Calculated properties

formula & symmetry & case & functional & remark & effective activation energy at 300 °C of diffusion by the Mo vacancy, formation plus migration (along c) [eV] & effective activation energy at 300 °C of diffusion by the Al antisite-vacancy pair, formation plus migration (along c) [eV] & effective activation energy at 300 °C of diffusion by the Mo antisite-vacancy pair, formation plus migration (along c) [eV] & effective activation energy at 300 °C of diffusion by the divacancy, formation plus migration (along c) [eV] & effective activation energy at 300 °C of diffusion by the Mo interstitial, formation plus migration (along c) [eV] \\
\hline
Al$_{8}$Mo$_{3}$ & C2/m & 0.2 at.% excess Al, monoclinic angle β = 101° & RPBE + dilute-defect thermodynamics & the same calculation in r2SCAN missed its lab check on diffusion in compounds; a lower path may exist & 4.30 & 5.09 & 7.03 & 5.42 & 7.20 \\